First-principles data

DFT (r2SCAN) predicts that one impact of a neutral 50 eV Ar atom on amorphous SiO2 with 2.1 OSiMe3 and 2.1 OH per nm² (incident along the normal, aimed at a point 0.1 Å from the highest Si atom, on a line that passes 1.55 Å from H 1.8 Å above the top and 1.67 Å from H 1.9 Å above the top, slab at 0 K) (remark: not checked against measurements; a longer run might end differently; one trajectory, not a mean; a learned potential made the glass) has a ΔE from the pre-impact slab and free projectile to the relaxed slab and everything that left it, at rest of 4.02 eV.